First-principles data

At the BLYP level, trigonal Na2SnF6 (P-31m) shows a calculated widest band gap in the vicinity of the Fermi level of 5.367 eV and a calculated HOMO-LUMO gap of 5.367 eV. According to DFT (PBEsol), orthorhombic Sc6IrCo5 (Cmmm) has an enthalpy of formation of -0.47 eV/atom.